Simulation summary

CaGa2SiN4 in I-42m, (100) surface, 9.8 Å film / HISS+SOC / ionization energy: 6.49 eV
GaTi4C2 in Cmcm, #63, Ga_Ti (q = 0) center (14-fold site), 42 atoms per supercell / HSE06 / DOS within ~0.4 eV of E_F: 0.374 states/eV per atom
Sn4Pd2Sb in R-3m, #166 / PBEsol / calculated VBM–CBM gap: 0.00 eV
RhMo2V3(1 0 1) surface in P4/mmm, #123, 5.7 Å thick layer / r2SCAN / DOS within ~0.2 eV of E_F: 1.184 states/eV per atom